Computed values

compound & space group & case & functional & remark & E_surf [J/m2] \\
\hline
V2MnRu3 & P4/mmm & (110) surface, t_film = 8.5 Å & MACE-MPA-0 (machine-learned potential) & not the ground state & 2.2 \\
ZrPd5Ag2 & I4/mmm & (100) surface, t_film = 8.1 Å & HSE12 & doubtful: it includes the strain energy of another functional's geometry & 1.4 \\
MgLaPd4In2 & R-3m & (11-20) surface, 4.5 Å film & DFT-LDA & doubtful: it includes the strain energy of another functional's geometry & 1.2 \\
Ag2In & Cmcm & (001) surface, t_film = 4.8 Å & PET-OMat-S (machine-learned potential) & - & 0.5 \\
BiSO3F & P2_1/m & (010) surface, t_film = 3.5 Å & HSE06 hybrid DFT & doubtful: it includes the strain energy of another functional's geometry & 0.3 \\
TaMo6 & R-3 & (11-20) surface, t_film = 17.6 Å & r2SCAN meta-GGA & - & 3.3 \\
V5Ru2Fe & I4/mmm & (100) surface, t_film = 4.1 Å & HSE06 hybrid DFT & doubtful: it includes the strain energy of another functional's geometry & 3.0 \\
CoCu2Al4 & R-3m & (11-20) surface, t_film = 6.9 Å & r2SCAN meta-GGA & - & 1.4 \\
Au4InSn2 & Pbam & (010) surface, t_film = 10.4 Å & r2SCAN meta-GGA & - & 0.6 \\
Ti3Mo5 & C2/m & (010) surface, 4.5 Å film & r2SCAN meta-GGA & - & 2.6 \\
CsHgBiF6 & P312 & (11-20) surface, t_film = 6.2 Å & DFT-LDA & doubtful: it includes the strain energy of another functional's geometry & 0.4 \\
SrLaAsS & R3m & (11-20) surface, t_film = 4.3 Å & DFT (PBEsol) & - & 0.8 \\
NbV2W3Mo6 & Cmmm & (010) surface, t_film = 14.0 Å & DFT (PBEsol) & - & 3.8 \\
MnFe3Co & Imm2 & (110) surface, t_film = 7.9 Å & HSE06 hybrid DFT & doubtful: it includes the strain energy of another functional's geometry & 2.7 \\
Ba5RhAu2 & Pbam & (100) surface, t_film = 9.0 Å & r2SCAN meta-GGA & - & 0.3 \\
Ra2YMoO6 & Fm-3m & (110) surface, t_film = 6.0 Å & r²SCAN+rVV10 & doubtful: it includes the strain energy of another functional's geometry & 1.4 \\
WRh4Pt4 & I4/mmm & (001) surface, 3.9 Å film & r2SCAN meta-GGA & - & 2.5 \\
Zr8N3O2 & C2/m & (110) surface, t_film = 11.0 Å & WC & doubtful: it includes the strain energy of another functional's geometry & 2.1 \\
Cd3Zn2SeTe4 & I-4m2 & (100) surface, 6.6 Å film & MACE-MPA-0 (machine-learned potential) & - & 0.2 \\
Ir2Rh & I4_1/amd & (001) surface, t_film = 5.7 Å & PET-MAD-S 1.6 (machine-learned potential) & - & 2.8 \\
PtAg & Pmmn & (010) surface, 11.8 Å film & r2SCAN meta-GGA & doubtful: the cells may differ in a second way, such as a distortion that only some of them made, so their differences needn't come from the stated change & 1.1 \\
LaNb2Al4 & I4/mmm & (100) surface, t_film = 3.5 Å & HSE06 hybrid DFT & doubtful: it includes the strain energy of another functional's geometry & 1.8 \\
TaMoN2 & P-6m2 & (11-20) surface, t_film = 7.2 Å & HSE06 hybrid DFT & doubtful: it includes the strain energy of another functional's geometry & 2.8 \\
TiIr2RhAl4 & R-3m & (11-20) surface, t_film = 10.7 Å & DFT-LDA & not the ground state; doubtful: it includes the strain energy of another functional's geometry & 2.0 \\